Calculated properties

Task: estimate the DFT (r2SCAN) result for CdAlSbTe (space group Pmm2, No. 25).
Answer: volumetric mass density 5.01 g/cm3, formation energy ΔE$_{cp}$ relative to the most competing phases 67 meV atom⁻¹ and atomisation energy per atom 2.72 eV/atom

Task: estimate the DFT (r2SCAN) result for CuInSiS$_{4}$ (space group I$\bar{4}$, No. 82).
Answer: volumetric mass density 3.64 g/cm3, formation energy ΔE$_{cp}$ relative to the most competing phases -7 meV atom⁻¹ and atomisation energy per atom 3.95 eV/atom

Q: What does DFT (r2SCAN) give for Mn$_{2}$Pd$_{4}$AlSn (space group R$\bar{3}$m, No. 166)?
A: The volumetric mass density is 9.16 g/cm3, the formation energy ΔE$_{cp}$ relative to the most competing phases is 9 meV atom⁻¹, the atomisation energy per atom is 4.34 eV/atom and the Fermi-level density of states is 0.33 per eV per atom.

Task: estimate the DFT (r2SCAN) result for CaGe2O3 (space group Pnma).
Answer: volumetric mass density 4.27 g/cm3, formation energy ΔE$_{cp}$ relative to the most competing phases 302 meV atom⁻¹ and atomisation energy per atom 4.85 eV/atom

Task: estimate the DFT (r2SCAN) result for Ba$_{2}$Cu$_{2}$ThS$_{5}$ (space group C2/m, No. 12).
Answer: volumetric mass density 5.49 g/cm3, formation energy ΔE$_{cp}$ relative to the most competing phases -45 meV atom⁻¹ and atomisation energy per atom 5.06 eV/atom

Q: What does DFT (r2SCAN) give for MgTiN$_{2}$ (space group R$\bar{3}$m, No. 166)?
A: The volumetric mass density is 4.27 g/cm3, the formation energy ΔE$_{cp}$ relative to the most competing phases is -120 meV atom⁻¹ and the atomisation energy per atom is 5.56 eV/atom.

Q: What does DFT (r2SCAN) give for NbPd$_{6}$In (space group P4/mmm, No. 123)?
A: The volumetric mass density is 11.19 g/cm3, the formation energy ΔE$_{cp}$ relative to the most competing phases is 51 meV atom⁻¹, the atomisation energy per atom is 4.62 eV/atom and the Fermi-level density of states is 0.30 per eV per atom.

Task: estimate the DFT (r2SCAN) result for ZrAuGa (space group P$\bar{6}$m2, No. 187).
Answer: volumetric mass density 10.70 g/cm3, formation energy ΔE$_{cp}$ relative to the most competing phases -38 meV atom⁻¹, atomisation energy per atom 4.66 eV/atom and Fermi-level density of states 0.30 per eV per atom

Q: What does r2SCAN+rVV10 give for Sb$_{16}$Se$_{3}$ (space group R$\bar{3}$m, No. 166)?
A: The volumetric mass density is 6.42 g/cm3, the formation energy ΔE$_{cp}$ relative to the most competing phases is 13 meV atom⁻¹, the atomisation energy per atom is 2.84 eV/atom and the Fermi-level density of states is 0.10 per eV per atom.

Task: estimate the DFT (r2SCAN) result for Ti2Ni-type Mg$_{2}$Pd.
Answer: volumetric mass density 4.74 g/cm3, formation energy ΔE$_{cp}$ relative to the most competing phases -5 meV atom⁻¹, atomisation energy per atom 3.04 eV/atom and Fermi-level density of states 0.36 per eV per atom

Q: What does r2SCAN+D4 give for ScAsTe (space group Pnma, No. 62)?
A: The volumetric mass density is 6.17 g/cm3 and the formation energy ΔE$_{cp}$ relative to the most competing phases is 30 meV atom⁻¹.

Task: estimate the optB86b-vdW result for MgP$_{2}$ (space group P6$_{3}$/mmc, No. 194) (without spin polarization).
Answer: volumetric mass density 2.76 g/cm3 and Fermi-level density of states 0.471 per eV per atom

Task: estimate the DFT (r2SCAN) result for LaRhI (space group P$\bar{3}$m1, No. 164).
Answer: volumetric mass density 6.25 g/cm3, formation energy ΔE$_{cp}$ relative to the most competing phases -25 meV atom⁻¹ and atomisation energy per atom 4.78 eV/atom

Task: estimate the DFT (r2SCAN) result for C49 titanium disilicide (space group Cmcm, No. 63).
Answer: volumetric mass density 4.07 g/cm3, formation energy ΔE$_{cp}$ relative to the most competing phases -14 meV atom⁻¹, atomisation energy per atom 5.21 eV/atom and Fermi-level density of states 0.24 per eV per atom
When TiSi2 (Cmcm) is measured, the density is 3.9 g/cm³ (C49).

Q: What does DFT (r2SCAN) give for ordered TiIn$_{0.8}$Al$_{0.2}$ (space group P4/mmm, No. 123)?
A: The volumetric mass density is 6.50 g/cm3, the formation energy ΔE$_{cp}$ relative to the most competing phases is 5 meV atom⁻¹, the atomisation energy per atom is 3.96 eV/atom and the Fermi-level density of states is 0.59 per eV per atom.

Task: estimate the DFT (r2SCAN) result for AgHgSeF (space group Pmma, No. 51).
Answer: volumetric mass density 7.81 g/cm3, formation energy ΔE$_{cp}$ relative to the most competing phases 30 meV atom⁻¹ and atomisation energy per atom 2.42 eV/atom